DFT results

Crystal  Symmetry  System  Method  Remark  E_vac − E_CBM [eV]  experimental value
NbVO₄  C2/m  (001)-oriented surface, 18.7 Å thin film  HISS  doubtful: this k-mesh is coarse for a metal  2.93  -
WO₂Cl₂  Cc  freestanding sheet, 2 ML  HSE06  -  5.68  -
CsAgCl2  Cmcm  (001) surface, 11.1 Å film  LDA  -  3.22  -
W2Mo3Se10  -  P substituting for Se (site 2 of 5) in a sheet, 1 in 20  TASK  -  5.16  -
Mg₃Se₂Te  Cc  (010)-oriented surface, 13.0 Å thin film  MGGAC  -  2.86  -
Cd₅S₂Te₃  Imm2  (100)-oriented surface, 8.8 Å thin film  HSE06  -  3.74  -
wurtzite AlP  P63mc  (11-20) surface, 7.7 Å film  PBEsol  -  4.08  -
HfO₂  Pmn2₁  (100)-oriented surface, 3.4 Å thin film  r2SCAN  -  2.94  HfO2 (phase not stated): electron affinity 2.7 eV